Formula & Symmetry & System & Theory & Trap level Et − Ev (+/0) [eV] & Trap depth Ec − Et (+/0) [eV] \\
\hline
Zn2Sn2As3P & C2 & Sb on Sn's site & r2SCAN+rVV10 with HSE06 band edges & 0.93 & 0.04 \\